Compound, Space group, Case, Method, Remark, Result
Nb4GeSe8, No. 2, -, HSE12, -, N(E) within ~0.4 eV of E_F 0.341 states/eV per atom
hexagonal niobium diboride, -, -, GGA-PBEsol, -, N(E) within ~0.4 eV of E_F 0.336 states/eV per atom
Nb5Se4, No. 87, -, MS1, "doubtful: the average over energy may be far from the value at the Fermi level itself, and can even change the other way", N(E) within ~0.4 eV of E_F 0.526 states/eV per atom
ZrTiGe, I4/mmm, -, HSE06 hybrid DFT, -, N(E) within ~0.4 eV of E_F 0.751 states/eV per atom
Au2LaGe2, No. 139, "Zn atom occupying an Au lattice site, 1 out of 10", r2SCAN meta-GGA, -, N(E) within ~0.4 eV of E_F 0.260 states/eV per atom
BaAgAlGe2, I-4m2, -, SCAN, -, N(E) within ~0.4 eV of E_F 0.328 states/eV per atom
SnIr, No. 164, -, DFT-LDA, -, N(E) within ~0.4 eV of E_F 0.439 states/eV per atom
AlZn2Ag9, No. 123, "neutral Zn antisite on the Ag site (site 2 of 4), periodic cell with 24 atoms", DFT-LDA, -, N(E) within ~0.4 eV of E_F 0.311 states/eV per atom
Al2Zr3O, No. 213, -, DFT-LDA, -, N(E) within ~0.4 eV of E_F 0.511 states/eV per atom
NbTiBa2O6, No. 225, "Pt atom occupying a Ti lattice site, 1 out of 4", r2SCAN meta-GGA, "doubtful: a missing or small moment may come from starting with too little spin, or none", N(E) within ~0.4 eV of E_F 0.209 states/eV per atom
In3Ir, No. 63, "Sn atom occupying an In lattice site (3-fold site), 1 out of 18", r2SCAN meta-GGA, -, N(E) within ~0.4 eV of E_F 0.366 states/eV per atom
Zn7V, No. 225, "Hg atom occupying a Zn lattice site (next to 12 Zn), 1 out of 28", r2SCAN meta-GGA, doubtful, N(E) within ~0.4 eV of E_F 0.339 states/eV per atom; spin polarisation in the vicinity of the Fermi level -26.61 %; M_tot per cell 4.182 Bohr magnetons; maximum local spin moment 2.173 Bohr magnetons
IrAg2F6, No. 162, "neutral O interstitial, periodic cell with 27 atoms", r²SCAN+rVV10, -, N(E) within ~0.4 eV of E_F 0.403 states/eV per atom; spin polarisation in the vicinity of the Fermi level -27.20 %; M_tot per cell 4.391 Bohr magnetons; maximum local spin moment 0.695 Bohr magnetons
Sn4Ag9Au3, No. 156, "Pd atom occupying an Ag lattice site (site 4 of 9), dopant: Pd, 2.78%", GGA-PBEsol, doubtful, N(E) within ~0.4 eV of E_F 0.352 states/eV per atom
Nb3Ta3As2P4, No. 44, -, r2SCAN meta-GGA, -, N(E) within ~0.4 eV of E_F 0.189 states/eV per atom
Ir2Ru3, No. 187, "Au atom occupying an Ir lattice site (site 1 of 2), dopant: Au, 25%", GGA-PBEsol, -, N(E) within ~0.4 eV of E_F 0.936 states/eV per atom
ZrTiTe3, P-1, -, HSE06 hybrid DFT, -, N(E) within ~0.4 eV of E_F 0.325 states/eV per atom
D022 niobium trialuminide, -, "Bi atom occupying an Al lattice site (site 1 of 2), 1 out of 27", DFT-LDA, -, N(E) within ~0.4 eV of E_F 0.261 states/eV per atom
ScCaSb, No. 129, "neutral Sb-site vacancy, periodic cell with 24 atoms", r2SCAN meta-GGA, -, N(E) within ~0.4 eV of E_F 0.813 states/eV per atom
InB3P2As2, No. 38, "Cd atom occupying an In lattice site, dopant: Cd, 25%", r²SCAN+D4, -, N(E) within ~0.4 eV of E_F 0.083 states/eV per atom
Zr8C4O3, No. 12, "neutral H interstitial, periodic cell with 30 atoms", GAM, -, N(E) within ~0.4 eV of E_F 0.347 states/eV per atom
Ni3Fe2, No. 12, -, HSE06 hybrid DFT, -, N(E) within ~0.4 eV of E_F 0.333 states/eV per atom; spin polarisation in the vicinity of the Fermi level -36.86 %; maximum local spin moment 3.403 Bohr magnetons
Al3Pd4Ti, No. 166, "neutral Al antisite on the Ti site, periodic cell with 32 atoms", HSE06 hybrid DFT, -, N(E) within ~0.4 eV of E_F 0.346 states/eV per atom
Ni5AuTe8, No. 119, -, GGA-PBEsol, -, N(E) within ~0.4 eV of E_F 0.609 states/eV per atom